DFT results

formula & case & method & remark & Zr 3d5/2 BE (vs. E$_{vac}$ of the adsorbate-free surface, one-point calibration to experiment) [eV] \\
\hline
hydroxylated monoclinic ZrO2(-111), with 4.5 bridging OH per nm² & surface Zr atom (bonded to 6 O, and to Cl of the adsorbate; 1.6 Å below the adsorbate-free surface's top heavy atom; one of 2 alike) beside the adsorbed product of the step O-H* + SiCl4 → O-SiCl3* + HCl, coverage 0.75 per nm² & PBEsol ΔSCF on r²SCAN+rVV10 geometries & its lab check passed, but had no case like this; its calibration, in a metal, may not carry over; the product may have lower forms; less sure for a transition metal in a compound & 185.78 \\